Calculated properties

CdCuF4 (P4/mmm) by r²SCAN (remark: not the ground state) -> largest on-site spin moment 0.734 Bohr magnetons